First-principles data

We ran r²SCAN on In₄GaAl₃Sb₈ (I4̄m2) and found that its theoretical minimum direct band gap is 0.477 eV. When Rb4AuBr3 (Cmmm) is calculated with DD-PBE0, the theoretical minimum direct band gap is 5.193 eV. We ran HSE06 on In₂Al₄AsP₃Sb₂ (C2) and found that its theoretical minimum direct band gap is 1.223 eV. We ran rMS-RPBEl on MgBiSbF₁₂ (P1) (ε_biax = +3% in the (001) plane, all other strains zero) and found that its theoretical minimum direct band gap is 3.323 eV.